DFT results

[hybrid DFT (HSE06)] (1 1 0) tetragonal TiNbPdZn surface in P4mm, no. 99, 5.9 Å slab: work function = 3.96 eV
[rev-vdW-DF2] Hf6CuTe2, (10-10)-oriented film, thickness ≈ 13 Å, indices referred to the ordered cell, Sn substituted for the outermost Hf: work function = 4.42 eV
[PBEsol+SOC] (1 0 1) tetragonal CoCuSn4 surface in P4/mmm, no. 123, 3.6 Å slab: work function = 4.26 eV
[hybrid DFT (HSE06)] TiMoSi4 in C2/m, (100) surface, 13.5 Å film: work function = 4.51 eV
[DFT (r2SCAN)] (1 0 0) tetragonal Ta2NbGa2 surface in P4/mbm, no. 127, 13.7 Å slab: work function = 4.38 eV
[SCAN+rVV10] monoclinic zirconium tritelluride in P2_1/m, no. 11, free-standing 2D crystal, 3L (remark: doubtful): work function = 4.97 eV
[r²SCAN+SOC] (1 1 0) tetragonal Ti5Ru4Ga surface in P4/mmm, no. 123, 8.7 Å slab: work function = 4.63 eV
[hybrid DFT (HSE06)] vanadium, (0001)-oriented film, about 11 Å thick, with niobium in place of the outermost vanadium: work function = 3.20 eV
[DFT (PBEsol)] (0 1 0) monoclinic SrCu2In5 surface in C2/m, no. 12, 7.8 Å slab: work function = 4.01 eV
[hybrid DFT (HSE06)] (0 0 1) monoclinic Mg4Co surface in C2/c, no. 15, 7.8 Å slab (remark: doubtful): work function = 3.49 eV
[optB86b-vdW] (0 1 0) orthorhombic RuCrO4 surface in Cmmm, no. 65, 9.6 Å slab (remark: doubtful): work function = 6.00 eV
[hybrid DFT (HSE06)] RhAu4, (101) film, about 10 Å thick ({531} on the underlying cubic axes), with Ag for the outermost Au: work function = 4.67 eV